Crystal & Symmetry & Functional & Remark & Formation energy [eV per atom] \\
\hline
NbW3CN3 & Pmm2, orthorhombic & PBEsol & - & -0.59 \\
Ca2MgTeO6 & C2/m & OFR2 & - & -2.38 \\
LiAgS & Cmme, orthorhombic & rSCAN & - & -0.83 \\
LaZr3N4 & Cmmm, orthorhombic & HSE06 & doubtful: it includes the strain energy of another functional's geometry & -1.64 \\